compound  symmetry  system  method  remark  calculated bandgap energy [eV]
Si2Sn  I41/amd  -  AM05  doubtful: the gap is so narrow that the bands may be crossed or inverted  0.0
Pb3STe3Zn  R3m  using the Pb3CdSTe3 cell parameters  HSE06  doubtful: a control may not isolate what it is meant to, or may not be quite as described  0.7
ordered Mg0.5Cd0.5O  R-3m  (0001)-plane biaxial strain: +2.4%  revM06  -  4.7
Cd3S2Se4Zn3  P3m1  uniaxial strain ε = +1.6% along [1-100]  optB86b-vdW+U  -  0.8